Calculated properties

crystal, space group, functional, result
Br1 Ni1 S1, #59, r²SCAN+rVV10, mass density 4.75 g/cc; formation energy ΔE_cp relative to the most competing phases 138 meV/atom; cohesive energy 3.60 eV atom⁻¹; total density of states (TDOS) at E_F 0.49 per eV per atom
In1 K1 P1, #12, r²SCAN+rVV10, E_f -0.54 eV atom⁻¹
Mg5Ag9Ga6, I-4, DFT-PBE, magnetization M 0.00 μ_B/atom
Na1 O5 V2, #59, r²SCAN+U, highest magnetic moment on any atom 0.39 μ_B; magnetization 0.00 T; min(E_non-FM) − E_FM -8 meV per magnetic atom
Gd1 La1 Pd1 Te3, #63, DFT-r2SCAN, shear modulus G 18 GPa; elastic modulus 48 GPa
Ga1 Na2 Se4 Tl1, #82, r²SCAN+rVV10, formation energy ΔE_cp relative to the most competing phases 24 meV/atom
B7 Ir6 Nb7, #174, DFT-PBE, E_f -0.64 eV atom⁻¹
Nb1 Si1 Ta1, #69, DFT-r2SCAN, E_f -0.62 eV atom⁻¹